{"compound": "F-covered monoclinic ZrO2(-111), 18.0 F atoms/nm²", "system": "reaction Zr* + 4 F* + 2 CF3COOH(g) → Zr vacancy + ZrF2(CF3COO)2(g) + 2 HF(g) at a top Zr atom (originally bonded to 6 F; already out on the surface, 6.4 Å from its lattice site), with surface reconstruction, 1.33 nm² surface cell", "method": "ωB97M-V//r2SCAN+rVV10", "remark": "r2SCAN+rVV10 missed its lab check on which materials etch; the surface has many rebuilt forms, and lower ones may exist; the surface is metastable, as it has a lower form", "ΔE_overall per atom removed [eV]": 2.94}